Simulation summary

r2SCAN+rVV10 run on Ga2Se2S (space group Imm2) finished: bulk modulus B0 = 38 GPa
r2SCAN+rVV10 run on RbKRu2S4 (space group C2) finished: n(S 3p) per atom summed over filled states = 4.6, DOS-weighted average of E − E_VBM over occupied S 3p states = -3.96 eV
r2SCAN+rVV10 shifted to the HSE06 gap run on K3ScSb2 (space group Ibam) finished: calculated energy difference ΔE (absorption onset minus band gap) = 0.34 eV, direct absorption edge (α = 10 μm⁻¹) = 2.24 eV, maximum theoretical PV efficiency for a 0.5-micrometer-thick absorber (direct absorption only) = 19.9 %
DFT-r2SCAN run on CsUP3O11 (space group P21/c) finished: single-crystal elastic constant C44 = 15.9 GPa, single-crystal elastic constant C55 = 34.1 GPa, single-crystal elastic constant C66 = 10.7 GPa, single-crystal elastic constant C15 = -2.6 GPa, single-crystal elastic constant C25 = 3.5 GPa, single-crystal elastic constant C35 = 4.9 GPa
DFT-HSE06 run on SrFeC (space group P4/nmm) finished: calculated VBM–CBM gap = 0.0 eV
DFT-r2SCAN run on CaHfN2 (space group R-3m) finished: bulk-to-shear modulus ratio = 1.28, longitudinal wave speed cL = 6.85 km s⁻¹, shear sound velocity = 4.24 km s⁻¹, mean sound speed = 4.67 km s⁻¹, Debye characteristic temperature = 592 K, theoretical minimum κL = 1.5 W/mK
DFT-r2SCAN run on MnIr4 (space group I4/m), 193Ir Mössbauer resonance finished: Ir Mössbauer isomer shift with respect to iridium metal = 0.30 mm/s
DFT-r2SCAN run on YCu2As2O4Te2 (space group C2/m) finished: mean Bader charge on yttrium atoms = 2.33 e, mean Bader charge on copper atoms = 0.23 e, mean Bader charge on arsenic atoms = 1.53 e, mean Bader charge on oxygen atoms = -1.29 e, mean Bader charge on tellurium atoms = -0.33 e
r2SCAN shifted to the HSE06 gap run on SrCuScSe3 (space group Cmcm) finished: na(589 nm) = 3.03, refractive index along the b axis at 589 nm = 2.91, refractive index along the c axis at 589 nm = 3.10
r2SCAN+U run on weberite-type Ag2ZnFeF7 finished: V/N = 13 Å³/atom
DFT-r2SCAN run on La2Ir3ZnSn4 (space group P-4m2) finished: calculated VBM–CBM gap = 0.0 eV
r2SCAN+U run on Mg14NiFeO16 (space group Pmmm) finished: density-of-states mass of conduction electrons = 20 mₑ, 300 K effective density of conduction-band states NC = 2.3e+21 per cm³, spacing of the two lowest conduction bands in the spin channel of the CBM = 0.03 eV, effective hole mass for density of states calculations = 19 mₑ, VB effective density of states at 300 K = 2e+21 per cm³, VB1–VB2 splitting in the spin channel of the VBM = 0.86 eV
DFT-r2SCAN run on LaNi2GeAs (space group P4/nmm) finished: single-crystal elastic constant C11 = 211 GPa, single-crystal elastic constant C12 = 65.1 GPa, single-crystal elastic constant C13 = 95.7 GPa, single-crystal elastic constant C33 = 187 GPa, single-crystal elastic constant C44 = 76.4 GPa, single-crystal elastic constant C66 = 49.3 GPa
r2SCAN+rVV10 run on C2H6O6S2Zn (space group Cc) finished: single-crystal elastic constant C44 = 7.9 GPa, single-crystal elastic constant C55 = 9.1 GPa, single-crystal elastic constant C66 = 6.7 GPa, single-crystal elastic constant C15 = -2.5 GPa, single-crystal elastic constant C25 = 1.7 GPa, single-crystal elastic constant C35 = -1.2 GPa
r2SCAN+rVV10 run on HgSnSe (space group Cmme) finished: D(EF) with spin-orbit interaction = 0.13 per eV per atom
r2SCAN+rVV10 run on Rb2HgZn2Br6 (space group P-1) finished: ΔEf = -1.3 eV per atom